formula  space group  system  functional  long-wave refractive index by independent particles on HSE06's bands  long-wave birefringence by independent particles on HSE06's bands
SnCa2S4  P-4, no. 81  wavelength: 589  HSE06 with independent particles, at long wavelengths  2.10  0.115